DFT results

Within r2SCAN, TiNiCo6 [Fm-3m] (remark: doubtful) is found to have a net magnetization of 1.18 μ_B/atom.

Within PBEsol+SOC, KMnCl<sub>3</sub> [P4/mbm] (remark: not the ground state) is found to have a net magnetization of 1.00 μ_B/atom.

Within HSE06, MnIrCoPb [Imm2] is found to have a net magnetization of 1.43 μ_B/atom.

Within HSE06, CoNi4 [I4/m] is found to have a net magnetization of 1.07 μ_B/atom.

Fe2Sb3 [R-3c] was studied in HSE06, where its net magnetization equals 0.65 μ_B/atom.

The (10-10) surface plane of La<sub>2</sub>Fe<sub>3</sub> [P-3m1] (3.5 Å slab) was studied in MS-PBEl, where its net magnetization equals 1.01 μ_B/atom.

Within BEEF-vdW, MgMnSi [P4/nmm] is found to have a net magnetization of 0.58 μ_B/atom.

Within r2SCAN, the (110) surface of CoPt3 [P4/mmm] (5.8 Å film) is found to have a net magnetization of 0.83 μ_B/atom.

The (101) surface plane of Ruddlesden-Popper Sr<sub>3</sub>Fe<sub>2</sub>O<sub>6</sub> (3.7 Å slab) was studied in AM05 (remark: not the ground state), where its net magnetization equals 0.91 μ_B/atom.

Rb<sub>2</sub>CuCl<sub>2</sub>Br<sub>2</sub> [Cmce] was studied in LDA+U, where its net magnetization equals 0.14 μ_B/atom.

Within PBEsol, the (11-20) surface plane of Ru<sub>3</sub>Rh<sub>3</sub>Co [R3m] (5.3 Å slab) is found to have a net magnetization of 0.36 μ_B/atom.

CeCd3 [I4/mmm] was studied in HSE06, where its net magnetization equals 0.27 μ_B/atom.